Calculated properties

With PBEsol, we obtain for ordered Rb0.5Li0.5Br in Immm (uniaxial ε_[100] = +1.5%, ε_⊥ = 0) (remark: without LO-TO splitting) a top optical phonon of 365 cm-1. With r2SCAN, we obtain for Sc2InN3 in I4/mmm (at p = 10 GPa) (remark: without LO-TO splitting) a top optical phonon of 617 cm-1. With r2SCAN, we obtain for ordered Hf0.5Zr0.5V5 in C2/m (+1.6% equibiaxial strain in (001)) (remark: without LO-TO splitting) a top optical phonon of 275 cm-1. With PET-MAD-S 1.6 (machine-learned potential), we obtain for ordered Zr0.5Ti1.5Ge in I4mm (remark: without LO-TO splitting) a top optical phonon of 324 cm-1. With PET-MAD-S 1.6+D3(BJ) (machine-learned potential), we obtain for ordered YIn0.5Ga0.5N2 in Amm2 (remark: without LO-TO splitting) a top optical phonon of 612 cm-1. Calculations on TaRu5Si4 in P4/mmm (at p = 2 GPa) with PBEsol (remark: without LO-TO splitting) yield a top optical phonon of 463 cm-1. With MACE-MPA-0 (machine-learned potential), we obtain for Sr2AgAs in Fm-3m (remark: without LO-TO splitting) a top optical phonon of 114 cm-1. Calculations on SrBeSbH in P3m1 with r2SCAN (remark: without LO-TO splitting) yield a top optical phonon of 1512 cm-1. With EAM (force field), we obtain for CoNiAg4 in P4/mmm (remark: without LO-TO splitting) a top optical phonon of 219 cm-1. Calculations on TiGe2 in I4/mmm with r2SCAN (remark: without LO-TO splitting) yield a top optical phonon of 199 cm-1. Calculations on CsZn2BO3Cl2 in R32 with PBEsol (remark: without LO-TO splitting) yield a top optical phonon of 1244 cm-1. With PBEsol, we obtain for VNbCSn in P-6m2 (remark: without LO-TO splitting) a top optical phonon of 659 cm-1. With PBEsol, we obtain for BaY2O4 in Fd-3m (remark: without LO-TO splitting) a top optical phonon of 557 cm-1. Calculations on YInSc2Al2N6 in Cm (shear strain of +1.5% between the [001] and [010] directions) with r2SCAN (remark: without LO-TO splitting) yield a top optical phonon of 689 cm-1. Calculations on CsRb2BiF6 in R3 (+1% (0001) biaxial strain, out-of-plane dimension fixed) with r2SCAN (remark: without LO-TO splitting) yield a top optical phonon of 422 cm-1. With PBEsol, we obtain for Co3Cu in P4/mmm (remark: without LO-TO splitting) a top optical phonon of 268 cm-1. With r2SCAN, we obtain for RbReCl6 in R-3 (+1% equibiaxial strain in (10-10)) (remark: without LO-TO splitting) a top optical phonon of 372 cm-1. With PBEsol, we obtain for LiBaN in P4_2/mmc (remark: without LO-TO splitting) a top optical phonon of 548 cm-1. With r2SCAN, we obtain for Zr2MoAu in Fm-3m (+3% equibiaxial strain in (001)) (remark: without LO-TO splitting) a top optical phonon of 204 cm-1. Calculations on MoPd3 in R-3m with r2SCAN (remark: without LO-TO splitting) yield a top optical phonon of 233 cm-1. With r2SCAN, we obtain for Zr2CoNi in P2_1/m (at p = 8 GPa) (remark: without LO-TO splitting) a top optical phonon of 244 cm-1. With PBEsol, we obtain for K2HgSiSe4 in I-42m ([001] axis strained uniaxially by -2.4%) (remark: without LO-TO splitting) a top optical phonon of 390 cm-1. Calculations on RbK4CuO2Te in P4/mmm (using the RbK4CuO2Se cell parameters) with r2SCAN (remark: without LO-TO splitting) yield a top optical phonon of 652 cm-1. With PET-OMat-S (machine-learned potential), we obtain for Pt6SnSb in Fm-3m (remark: without LO-TO splitting) a top optical phonon of 161 cm-1.